First-principles data

Crystal; Case; Theory; Remark; Result
the gas-phase addition MoO2Cl2 + HBr → MoO(OH)BrCl2; -; r²SCAN-D4//ωB97X-D3(BJ); not checked against measurements; activation enthalpy at 298 K relative to the separated reactants on the singlet surface 39.8 kJ mol⁻¹
ligand redistribution ReCl₅(g) + Zn(C₂H₅)₂(g) → Re(C₂H₅)Cl₄(g) + Zn(C₂H₅)Cl(g); -; ωB97M-V//ωB97X-D3(BJ) (ωB97X-V for some structures); "not checked against measurements; strong spin-orbit coupling is left out"; Δ‡H at 298 K (triplet PES, referenced to separated reactants) -19.2 kJ mol⁻¹
gas-phase oxidative addition of H₂O to RhH(PF₃)₃ to form RhH₂(OH)(PF₃)₃; -; ωB97M-V//ωB97X-D3(BJ); this method missed its lab check on activation energies; activation enthalpy at 298 K relative to the separated reactants on the singlet surface 133.7 kJ mol⁻¹
protonolysis reaction Ta(CH₃)₃Cl₂(g) + CH₃CH₂OH(g) → Ta(CH₃CH₂O)(CH₃)₂Cl₂(g) + CH₄(g); -; r²SCAN-D4//ωB97X-D3(BJ); the same calculation in ωB97M-V missed its lab check on activation energies; activation enthalpy at 298 K relative to the separated reactants on the singlet surface 17.8 kJ mol⁻¹
gas-phase abstraction Rh(MeCp)(chd) + Br → Rh(cyclo[C(CH2)CHCHCHCH])(chd) + HBr; chd: 1,3-cyclohexadiene; r²SCAN-D4//ωB97X-D3(BJ); "the same calculation in ωB97M-V missed its lab check on activation energies; the saddle lies below the separated products"; ΔH‡(298 K) relative to separated reactants on the doublet surface -43.4 kJ mol⁻¹
the gas-phase ligand exchange SiHCl3 + In(CH3)3 → SiHCl2CH3 + In(CH3)2Cl; -; PW6B95-D3(BJ)//ωB97X-D3(BJ); not checked against measurements; activation enthalpy at 298 K relative to the separated reactants on the singlet surface 69.2 kJ mol⁻¹
ligand redistribution WO₂Cl₂(g) + SiH(CH₃)₃(g) → WH(O)₂Cl(g) + SiCl(CH₃)₃(g); -; CCSD(T)//ωB97X-D3(BJ); "not checked against measurements; its basis overbinds saddles with such heavy atoms, so the barrier is probably too low"; activation enthalpy at 298 K relative to the separated reactants on the singlet surface 72.7 kJ mol⁻¹
the gas-phase abstraction Co(tmeda)Cl2 + O → Co(CH3N(CH2)CH2CH2N(CH3)CH3)Cl2 + OH; tmeda: tetramethylethylenediamine; PBE0-D3(BJ)//ωB97X-D3(BJ); "the same calculation in ωB97M-V missed its lab check on activation energies; spin-contaminated; a far lower saddle may exist"; ΔH‡(298 K) relative to separated reactants on the doublet surface -60.3 kJ mol⁻¹
gas-phase oxygen transfer Ir(EtCp)(CO) + N2O → IrO(EtCp)(CO) + N2; -; ωB97M-V//ωB97X-D3(BJ); "this method missed its lab check on activation energies; strong spin-orbit coupling is left out; a far lower saddle may exist"; Δ‡H at 298 K (triplet PES, referenced to separated reactants) 40.5 kJ mol⁻¹
gas-phase protolysis Ti(N(CH3)2)2Cl2 + HI → Ti(N(CH3)2)Cl2I + HN(CH3)2; -; r²SCAN-D4//ωB97X-D3(BJ); the same calculation in ωB97M-V missed its lab check on activation energies; activation enthalpy at 298 K relative to the separated reactants on the singlet surface -28.1 kJ mol⁻¹
protonolysis reaction Ta(CH₃O)(CH₃)₂Cl₂(g) + CH₃OH(g) → Ta(CH₃O)₂(CH₃)Cl₂(g) + CH₄(g); -; r²SCAN-D4//ωB97X-D3(BJ); the same calculation in ωB97M-V missed its lab check on activation energies; activation enthalpy at 298 K relative to the separated reactants on the singlet surface 3.0 kJ mol⁻¹
gas-phase oxidative addition TaHCp2 + Si2H6 → TaH(SiH3)2Cp2; -; PBE0-D3(BJ)//ωB97X-D3(BJ); "the same calculation in ωB97M-V missed its lab check on activation energies; spin-contaminated; strong spin-orbit coupling is left out"; activation enthalpy at 298 K relative to the separated reactants on the singlet surface 22.7 kJ mol⁻¹
protonolysis reaction AlH(CH₃)₂(g) + CH₃SH(g) → Al(CH₃S)(CH₃)₂(g) + H₂(g); -; CCSD(T)//ωB97X-D3(BJ); the same calculation in ωB97M-V missed its lab check on activation energies; activation enthalpy at 298 K relative to the separated reactants on the singlet surface -3.5 kJ mol⁻¹
the gas-phase protolysis BCl2CH3 + HCl → BCl3 + CH4; -; r²SCAN-D4//ωB97X-D3(BJ); the same calculation in ωB97M-V missed its lab check on activation energies; activation enthalpy at 298 K relative to the separated reactants on the singlet surface 108.0 kJ mol⁻¹
gas-phase protolysis AlH(CH3CH(CH3)O)(CH3) + H2 → AlH2(CH3CH(CH3)O) + CH4; -; PBE0-D3(BJ)//ωB97X-D3(BJ); the same calculation in ωB97M-V missed its lab check on activation energies; activation enthalpy at 298 K relative to the separated reactants on the singlet surface 114.9 kJ mol⁻¹
insertion channel of the gas-phase SiHCl + SiH₂I₂ reaction leading to SiH₂ClSiHI₂; -; CCSD(T)//ωB97X-D3(BJ); "the same calculation in ωB97M-V missed its lab check on activation energies; its basis overbinds saddles with such heavy atoms, so the barrier is probably too low"; activation enthalpy at 298 K relative to the separated reactants on the singlet surface -1.8 kJ mol⁻¹